Computed values

At the DFT (PBEsol) level, LiYS₂ in I4₁/amd, #141 shows an enthalpy of formation of -1.91 eV/atom.